1. Zr2V2C3 in C2/m, (201) surface: r²SCAN electron work function 3.71 eV
2. Si4V5(110) in P41212: PBEsol electron work function 4.78 eV
3. Co3SiY2(01-15) in R-3m: r²SCAN electron work function 3.10 eV
4. VNi6Ge in P4/mmm, (112) surface: r²SCAN electron work function 4.99 eV
5. Ir2W(210) in Pnma: r²SCAN electron work function 5.14 eV
6. Zr3TlO in Cmcm, (130) surface: r²SCAN electron work function 3.75 eV
7. BMnY(151) in Cmcm: r²SCAN electron work function 2.48 eV
8. Bi2InNa3(20-1) in P21/c: r2SCAN+rVV10 electron work function 3.01 eV
9. Sc5Sn4(101) in Pnma: r²SCAN electron work function 4.08 eV
10. MgRhSi in Pnma, (001) surface: r²SCAN electron work function 3.76 eV
11. Pu2Sn(10-12) in P63/mmc: r²SCAN electron work function 3.37 eV
12. BaMg2Au3 in Cmcm, (120) surface: r²SCAN electron work function 3.16 eV
13. TaRh in P4/mmm, (100) surface: PBEsol electron work function 4.28 eV
14. La3PtSn(101) in Pnma: r2SCAN+rVV10 electron work function 2.62 eV
15. Nb6RuZn(312) in Pm-3: r²SCAN electron work function 3.86 eV
16. AuCoSn2(02-21) in P-3m1, no spin: RPBE electron work function 4.25 eV
17. Ca3Pd7Si4(112) in C2/m: r²SCAN electron work function 3.80 eV
18. TaZn3(110) in Pm-3m: PBEsol electron work function 4.26 eV
19. BiLu5Pd2(112) in I4/mcm: r²SCAN electron work function 3.09 eV
20. AgRhO2 in P63/mmc, (0001) surface: r2SCAN+U+rVV10 electron work function 4.87 eV
21. Co14Pt(100) in P42/mnm: r²SCAN electron work function 4.60 eV
22. CoSi4(100) in I4/mmm, no spin: r²SCAN electron work function 4.74 eV
23. CdI2-type Te2Zr(0001): r2SCAN+rVV10 electron work function 5.05 eV
24. LaPd2Au in Pmma, (012) surface: r²SCAN electron work function 3.68 eV